Simulation summary

A two-dimensional crystal of monoclinic Hf2TiS5Se [Cm] (2 ML) was studied in HSE06+D3, where its computed E_g (direct) equals 1.313 eV.